Formula & System & Method & Remark & Result \\
\hline
Ru (0001), bare & inhibitor layer of aniline (bound by aniline → C6H6N* + ½ H2), slab cell with a surface area of 1.57 nm² & optB88-vdW//r²SCAN+rVV10 & r2SCAN+rVV10 missed its lab check on layers' densities and losses & number of molecules per unit area at saturation (until sites run out or further molecules gain over 2.0 eV less than the first) 2.5 molecules per nm² \\
model SiOCH: methylated a-SiO$_{2}$, 2.8 Si-CH$_{3}$ nm⁻², 1.4 OH nm⁻² & inhibitor layer of hexafluoroacetylacetone (enol) (bound by Hhfac + OH* → C5HO2F6* + H2O), slab cell with a surface area of 1.45 nm² & rev-vdW-DF2//r²SCAN+rVV10 & r2SCAN+rVV10 missed its lab check on layers' densities and losses; another form might fill its gaps; one patch of a glass that a learned potential made; the slab may have a lower form; this layer may not form & number of molecules per unit area at saturation (until sites run out or further molecules gain over 0.6 eV less than the first) 0.7 molecules per nm² \\
TiN(111) capped by 1 ML O in the next-layer N positions, with one in three O bearing H & inhibitor layer of bis(dimethylamino)dimethylsilane (bound by SiMe2(NMe2)2 + H* → SiC4H12N* + C2H7N), slab cell with a surface area of 1.62 nm² & RPBE//r²SCAN+rVV10 & r2SCAN+rVV10 missed its lab check on layers' densities and losses; sensitive to the site; some protons have moved; this layer may not form & number of molecules per unit area at saturation (until sites run out or further molecules gain over 1.3 eV less than the first) 1.2 molecules per nm² \\
bare Cu(111) & inhibitor layer of 1,2-ethanedithiol (bound by ethanedithiol → C2H5S2* + ½ H2), 1.48 nm² cell & RPBE//r²SCAN+rVV10 & r2SCAN+rVV10 missed its lab check on layers' densities and losses & number of molecules per unit area at saturation (until sites run out or further molecules gain over 1.2 eV less than the first) 6.1 molecules per nm² \\
W (110), bare & inhibitor layer of butanoic acid (bound by nPrCOOH → C4H7O* + O* + ½ H2), slab cell with a surface area of 1.48 nm² & RPBE//r²SCAN+rVV10 & r2SCAN+rVV10 missed its lab check on layers' densities and losses; the first product reacted further & number of molecules per unit area at saturation (until sites run out or further molecules gain over 1.9 eV less than the first) 4.0 molecules per nm² \\
Mo (110), bare & inhibitor layer of FC6H4NH2 (bound by FC6H4NH2 → C6H5NF* + ½ H2), slab cell with a surface area of 1.54 nm² & rev-vdW-DF2//r²SCAN+rVV10 & r2SCAN+rVV10 missed its lab check on layers' densities and losses; the full layer is bonded otherwise than a lone molecule & number of molecules per unit area at saturation (until sites run out or further molecules gain over 2.0 eV less than the first) 2.6 molecules per nm² \\